vdW-DF2 gives CaTc2O8 (P-3m1) a bulk modulus of 16 GPa.
TM gives ordered SrS0.25Se0.75 (P4/mmm, tetragonal) a ΔHf of -2.18 eV/atom.
r2SCAN+D3(BJ) gives Fr2Li2Hg2Te3Se (C2) a hole effective mass (harmonic mean over directions) of 0.429 m_e.
r²SCAN gives ordered Ta0.5Nb1.5Sn (Amm2, orthorhombic) a ΔHf of -0.16 eV/atom.
PET-OMAD-S (machine-learned potential) gives Ba2ScSnO6 (barium scandium tin oxide) (Fm-3m, cubic) a Hill-averaged shear modulus GH of 70.92 GPa, an E_Hill of 180.7 GPa, an elastic tensor component C11 of 250.4 GPa, an elastic tensor component C12 of 74.49 GPa, an elastic tensor component C44 of 61.39 GPa and a VRH Poisson's ratio of 0.274.
GGA-PBEsol predicts that SrTiPt2Ga intermetallic (I-4m2, tetragonal) ((001) in-plane biaxial strain of -1.5%) has a lowest optical-branch frequency at the BZ center (negative for an imaginary mode) of 95.51 1/cm.
HSE06 predicts that BaAu2Ga2 (I4/mmm) (+2.25% uniaxial strain along [001]) has a lowest optical-branch frequency at the BZ center (negative for an imaginary mode) of 54.44 1/cm.
PET-MAD-S 1.6+D3(BJ) (machine-learned potential) predicts that YGaTe3 (Cmc21) has a maximum zone-centre phonon frequency ω_max of the modelled cell of 222.1 1/cm.
GGA-PBEsol gives InAlP2 (P3m1) (at 2 GPa) a cell volume per atom of 22.2 Å^3/atom.
GGA-PBEsol predicts that ordered Ga0.625Al0.375Sb0.5As0.5 (Amm2, orthorhombic) (+1.5% axial strain in the [100] direction) (remark: without LO-TO splitting) has a maximum zone-center phonon frequency (no LO-TO splitting) of 337 1/cm.
r²SCAN gives ordered Cd0.25Zn0.75Se (P-4m2, tetragonal) ((110) in-plane biaxial strain of -1.5%) a strain energy per atom of 2.458 meV per atom and an average in-plane normal stress (+ tensile, − compressive) of -1.104 GPa.
HSE06 predicts that Cu3AgCl4 (I-42m) (+0.8% biaxial strain in the (001) plane) has a lattice strain Δd/d0 of the (001) planes of -1.338 %.
HSE06 predicts that Ga4AsP3 (I-42m) has a lowest optical-branch frequency at the BZ center (negative for an imaginary mode) of 99.93 1/cm.
r²SCAN gives silica (I-42d, tetragonal) (+2% axial strain in the [110] direction) a strain energy per atom of 0.928 meV per atom and a uniaxial normal stress (compression negative) of 1.011 GPa.
HSEsol predicts that MnSrCs2I2Br4 (I4/mmm, tetragonal) has a hole effective mass (harmonic mean over directions) of 0.718 m_e, a maximum zone-centre phonon frequency ω_max of the modelled cell of 173.7 1/cm and a largest local magnetic moment (spin contribution) of 4.623 μB.
LDA predicts that Ti2HfC2N (P3m1, trigonal) has a ΔHf of -1.38 eV/atom.
HSE06 predicts that ordered ZnSe0.6S0.2Te0.2 (Cm, monoclinic) ((001) biaxial strain, ε∥ = +2%, ε⊥ = 0) has a calculated bandgap of 1.89 eV.
HSE06 predicts that FeCoS2 (iron cobalt sulfide) (P-4m2, tetragonal) (remark: doubtful: it includes the strain energy of another functional's geometry) has a ΔHf of 0.04 eV/atom.
HSE06 predicts that MgIrCuGa intermetallic (F-43m, cubic) has a bulk modulus of 144 GPa.
r²SCAN gives titanium aluminide (Cmcm, orthorhombic) a cell volume per atom of 16.3 Å^3/atom.
r²SCAN gives Ti5Fe intermetallic (P4/mmm, tetragonal) (remark: without LO-TO splitting) a maximum zone-center phonon frequency (no LO-TO splitting) of 319 1/cm.
LDA predicts that delafossite silver aluminate (R-3m, rhombohedral) has a ΔHf of -2.26 eV/atom.
BEEF-vdW gives NbSn3S8 (niobium tin sulfide) (P-3m1, trigonal) a cell volume per atom of 25.0 Å^3/atom.
HSE06+BSE predicts that SeOF2 (P21/m) (at 2 GPa) has an exciton binding energy (lowest direct state) of 2.800 eV, a first bright exciton energy EX of 2.841 eV and a refractive index at 589 nm including excitonic effects of 1.758.